First-principles data

Crystal  Space group  Method  Bulk modulus B0 [GPa]
Ga2Mg2Se2S3  P-3m1  r²SCAN+rVV10  43
Sn2Ni6B  Fm-3m  r²SCAN+rVV10  191
Al5Ni2Hf  I4/mmm  r2SCAN  135
Mg5Te4S  I-4  r²SCAN+rVV10  42
kesterite-type copper zinc germanium sulfide  -  r²SCAN+rVV10  87
TiCs3Te3  C2/m  r²SCAN+rVV10  13
Al4CoAm2Ge2  I4/mmm  r2SCAN  83
2H-barium manganite  P63/mmc  r²SCAN+U  93
GaZnCuS3  I-42d  r²SCAN+rVV10  87
In4BiTe3  I4/mmm  r²SCAN+rVV10  50
Li4Ge5O12  P-1  r2SCAN  84
NbNd2KO6  P21/c  r²SCAN+rVV10  68